First-principles data

monoclinic MoVS3Se [Pm, #6], fixed HfVS3Se cell by PBEsol+DMFT → largest lasting moment of a d shell in the paramagnet 0.466 μB, largest instantaneous moment of a d shell 1.835 μB, mass enhancement of the quasiparticles 1.284
MnPd4Ag [P-1], on the lattice of MnPd4Cu by PBEsol+DMFT → largest lasting moment of a d shell in the paramagnet 3.997 μB, largest instantaneous moment of a d shell 4.084 μB